Q: What does LAK on r2SCAN geometries give for an O atom (bonded to 1 Ga and 3 Zn; 3.85 Å from the defect) at an O vacancy (charge 0; the missing O was bonded to 1 In, 1 Ga and 2 Zn; nearest metals Ga at 1.7 Å, In at 1.8 Å, Zn at 1.9 Å, Zn at 2.8 Å and Zn at 2.9 Å) in amorphous 5:1:6 indium-gallium-zinc oxide (remark: such values missed their lab check; a learned potential made the glass)?
A: The oxygen-17 quadrupolar coupling C_Q is 4.04 MHz.

Q: What does LAK on r2SCAN geometries give for an O atom (bonded to 2 In and 2 Zn; 2.63 Å from the defect) at an O vacancy (charge 0; the missing O was bonded to 4 In; nearest metals In at 1.9 Å, In at 2.1 Å, In at 2.2 Å, In at 2.4 Å and Zn at 3.5 Å) in amorphous In-Zn-O with In:Zn = 1:1 (remark: such values missed their lab check; a learned potential made the glass; it may ionize in a larger cell)?
A: The oxygen-17 quadrupolar coupling C_Q is -2.57 MHz.